DFT results

PET-MAD-S 1.6 (machine-learned potential) gives Bi substituting for Sn (next to 3 S and 3 Se) in Pb3Sn2S4Se (Cm) (1 in 6) an energy of substitution of 0.41 eV.
DFT-PBEsol gives C_B (site 1 of 2) in YSc3B8 (P6/mmm) (1 out of 16) an energy of substitution of 0.41 eV.
SevenNet-0 (machine-learned potential) predicts that Ag_Mg (site 2 of 2) in Mg6AlSn (P-6m2) (1 out of 18) has an energy of substitution of -0.23 eV.
DFT-PBE gives As_Te (site 2 of 4) in a sheet of BiSbSeTe2 (1 out of 8) an energy of substitution of 1.12 eV.
DFT (LDA) gives Cd_Tl in CsTlClBr (P4mm) (1 out of 8) (remark: doubtful) an energy of substitution of 1.40 eV.
PET-OMat-S+D3(BJ) (machine-learned potential) gives S_P (next to 4 Nb and 2 Ta) in ordered Ta0.5Nb0.5P (Imm2) (1 out of 18) an energy of substitution of -0.38 eV.
DFT (LDA) gives H_O in OsO3 (osmium trioxide) (Pm-3m) (1 out of 24) (remark: doubtful: it includes the strain energy of another functional's geometry) an energy of substitution of 2.84 eV.
LDA+SOC predicts that Pb_Ge (site 1 of 3) in ordered Sn0.5Ge0.5 (P3m1) (1 out of 12) (remark: doubtful: it includes the strain energy of another functional's geometry) has an energy of substitution of 0.56 eV.